Crystal & Symmetry & Functional & Remark & Result \\
\hline
Ba$_{2}$SnF$_{8}$ & C2/m & r²SCAN+D3(BJ)-ATM & doubtful & hole effective mass m$_{h}$* harmonically averaged over directions 2.771 m0 \\
GaAl3Sb3As & Pm & r²SCAN & - & hole effective mass m$_{h}$* harmonically averaged over directions 0.170 m0; modulus of rigidity (Hill average) 35.07 GPa; polycrystalline Young's modulus (Hill) 87.75 GPa; ν$_{VRH}$ 0.251; empirical-model Hv 5.295 GPa \\
NaAg$_{2}$BiBr$_{4}$Cl$_{2}$ & P1 & PBEsol & doubtful & hole effective mass m$_{h}$* harmonically averaged over directions 1.029 m0 \\
Ba$_{3}$CaH$_{4}$N$_{4}$ & I4mm & PBEsol & doubtful & hole effective mass m$_{h}$* harmonically averaged over directions 0.851 m0 \\
Na$_{4}$PdPtSe$_{4}$ & Cm & WC & - & hole effective mass m$_{h}$* harmonically averaged over directions 1.087 m0 \\
K2Li2TiSe4 & C222 & r²SCAN & - & hole effective mass m$_{h}$* harmonically averaged over directions 0.889 m0 \\
CsScTe2 & P63/mmc & r²SCAN+D3(BJ) & - & hole effective mass m$_{h}$* harmonically averaged over directions 0.374 m0 \\
Hf$_{4}$Ni$_{4}$AlGaSb$_{2}$ & I$\bar{4}$ & PBEsol & - & hole effective mass m$_{h}$* harmonically averaged over directions 0.840 m0; modulus of rigidity (Hill average) 84.20 GPa; polycrystalline Young's modulus (Hill) 211.0 GPa; maximum zone-centre vibrational frequency of the computational cell 324.1 cm⁻¹; ΔE$_{mix}$ vs. I$\bar{4}$2d Hf$_{2}$Ni$_{2}$AlSb and I$\bar{4}$2d Hf$_{2}$Ni$_{2}$GaSb 0.263 meV atom⁻¹; ν$_{VRH}$ 0.253 \\
SrAs$_{2}$Se$_{4}$ & P1 & MS-PBEl & - & hole effective mass m$_{h}$* harmonically averaged over directions 1.011 m0 \\
Sr$_{2}$PdPtH$_{8}$ & C2/m & r²SCAN & - & hole effective mass m$_{h}$* harmonically averaged over directions 0.856 m0 \\
KIrSe2 & P-3m1 & TM & - & hole effective mass m$_{h}$* harmonically averaged over directions 0.971 m0 \\
KSc$_{2}$NbO$_{6}$ & C2/m & r²SCAN & doubtful & hole effective mass m$_{h}$* harmonically averaged over directions 2.474 m0 \\
YScS$_{3}$ & C2/m & optPBE-vdW & - & hole effective mass m$_{h}$* harmonically averaged over directions 1.080 m0; maximum zone-centre vibrational frequency of the computational cell 329.2 cm⁻¹; ΔE$_{mix}$ vs. P$\bar{3}$m1 Sc$_{2}$S$_{3}$ and P$\bar{3}$m1 Y$_{2}$S$_{3}$ 14.40 meV atom⁻¹ \\
SrHOBr & P6$_{3}$mc & r²SCAN+D3(BJ) & - & hole effective mass m$_{h}$* harmonically averaged over directions 1.364 m0 \\
AlGa$_{2}$NO$_{7}$ & Cm & r²SCAN & - & hole effective mass m$_{h}$* harmonically averaged over directions 2.688 m0 \\
Cs3NaS & Pm-3m & r²SCAN & - & hole effective mass m$_{h}$* harmonically averaged over directions 1.054 m0 \\
Ca$_{2}$InSbO$_{6}$ & C2/m & r²SCAN & - & hole effective mass m$_{h}$* harmonically averaged over directions 1.677 m0 \\
In5P2As3 & Imm2 & r²SCAN & - & hole effective mass m$_{h}$* harmonically averaged over directions 0.087 m0 \\
Sr4SeTeS2 & Cmmm & LDA+SOC & - & hole effective mass m$_{h}$* harmonically averaged over directions 0.353 m0; modulus of rigidity (Hill average) 31.14 GPa; polycrystalline Young's modulus (Hill) 77.31 GPa; maximum zone-centre vibrational frequency of the computational cell 202.2 cm⁻¹; ΔE$_{mix}$ vs. Cmmm Sr$_{4}$SeTe$_{3}$ and Cmmm Sr$_{4}$SeS$_{3}$ 48.21 meV atom⁻¹; ν$_{VRH}$ 0.241 \\
PbMgC$_{2}$O$_{6}$ & R$\bar{3}$ & mBJ & doubtful & hole effective mass m$_{h}$* harmonically averaged over directions 3.247 m0 \\
Sb$_{4}$O$_{7}$ & P$\bar{1}$ & r²SCAN-L & - & hole effective mass m$_{h}$* harmonically averaged over directions 1.852 m0 \\
SrCaSn$_{2}$O$_{6}$ & Amm2 & EV93 & doubtful & hole effective mass m$_{h}$* harmonically averaged over directions 3.268 m0 \\
ScInN$_{2}$ & I4$_{1}$/amd & r²SCAN & - & hole effective mass m$_{h}$* harmonically averaged over directions 0.565 m0 \\
tetragonal CaTaNO2 & I4/mcm & PBEsol & - & hole effective mass m$_{h}$* harmonically averaged over directions 0.402 m0; modulus of rigidity (Hill average) 125.7 GPa; polycrystalline Young's modulus (Hill) 310.7 GPa; c$_{11}$ 304.4 GPa; c$_{12}$ 124.8 GPa; c$_{13}$ 104.4 GPa \\
Na$_{2}$BaSnBr$_{6}$ & R3 & r²SCAN+SOC & doubtful & hole effective mass m$_{h}$* harmonically averaged over directions 2.620 m0 \\
HgGeF$_{6}$ & R$\bar{3}$ & SCAN+rVV10 & - & hole effective mass m$_{h}$* harmonically averaged over directions 3.160 m0 \\
YZnAsO & R$\bar{3}$m & PBEsol+U & - & hole effective mass m$_{h}$* harmonically averaged over directions 0.306 m0 \\
Cs$_{2}$HfCl$_{4}$Br$_{2}$ & C2/m & r²SCAN & doubtful & hole effective mass m$_{h}$* harmonically averaged over directions 2.892 m0 \\
Na$_{2}$CdHfSe$_{2}$Te$_{2}$ & Fmm2 & AM05 & doubtful & hole effective mass m$_{h}$* harmonically averaged over directions 0.938 m0 \\
Cd2Zn2SSe3 & Amm2 & PBEsol & - & hole effective mass m$_{h}$* harmonically averaged over directions 0.202 m0; modulus of rigidity (Hill average) 21.51 GPa; polycrystalline Young's modulus (Hill) 57.68 GPa; maximum zone-centre vibrational frequency of the computational cell 275.5 cm⁻¹; ν$_{VRH}$ 0.341; longitudinal wave velocity of the polycrystalline aggregate 4.082 km/s \\
K$_{2}$SCl$_{4}$ & I4/mmm & WC & doubtful & hole effective mass m$_{h}$* harmonically averaged over directions 5.710 m0 \\
FrNa2AsS4 & I-42m & PBEsol & - & hole effective mass m$_{h}$* harmonically averaged over directions 1.259 m0; modulus of rigidity (Hill average) 8.85 GPa; polycrystalline Young's modulus (Hill) 23.53 GPa; c$_{11}$ 45.09 GPa; c$_{12}$ 21.27 GPa \\